Computed values

| compound | system | theory | remark | result |
|---|---|---|---|---|
| interstitial H in amorphous InGaZnO4 (cooled at 3 K/ps) | 32 sampled sites that can trap electrons, Fermi level at the conduction band minimum | r2SCAN | a learned potential made the glass | share of sites whose stable charge is +1 100 % |
| substitutional H on an O site in amorphous indium gallium oxide (In/Ga = 2/1) | 16 sites able to capture electrons sampled, E$_{F}$ − E$_{CBM}$ = 0 | HSE06 (relaxed in HSE06) | a learned potential made the glass; not checked against measurements | share of sites whose stable charge is +1 100 % |
| an O vacancy holding one H in amorphous In-Ga-Zn oxide (In:Ga:Zn = 1:3:6) | 24 sampled sites that can trap electrons, Fermi level at the conduction band minimum | r2SCAN | a learned potential made the glass; not checked against measurements | share of sites whose stable charge is +1 100 % |
| an O vacancy holding one H in amorphous In-Ga-Zn oxide (In:Ga:Zn = 2:1:2) | 19 sampled sites that can trap electrons, Fermi level at the conduction band minimum | r2SCAN | a learned potential made the glass; not checked against measurements | share of sites whose stable charge is +1 100 % |
| one H atom captured in an O vacancy in a-InGaZnO_x (In:Ga:Zn = 5:1:6) | 20 sites able to capture electrons sampled, E$_{F}$ − E$_{CBM}$ = 0 | HISS | a learned potential made the glass; not checked against measurements | share of sites whose stable charge is +1 95 %; share of sites whose stable charge is -1 5 % |
| one H atom captured in an O vacancy in a-InGaZnO_x (In:Ga:Zn = 10:1:1) | 18 sites able to capture electrons sampled, E$_{F}$ − E$_{CBM}$ = 0 | r2SCAN | a learned potential made the glass; not checked against measurements | share of sites whose stable charge is +1 100 % |
| H at an interstitial site in amorphous In-Ga-Zn oxide (In:Ga:Zn = 5:1:3 at. ratio) | 24 sites able to capture electrons sampled, E$_{F}$ − E$_{CBM}$ = 0 | r2SCAN | a learned potential made the glass | share of sites whose stable charge is +1 100 % |
| H at an interstitial site in amorphous In-Ga-Zn oxide (In:Ga:Zn = 2:3:1 at. ratio) | 32 sites able to capture electrons sampled, E$_{F}$ − E$_{CBM}$ = 0 | DD-PBE0 | a learned potential made the glass | share of sites whose stable charge is +1 72 %; share of sites whose stable charge is -1 28 % |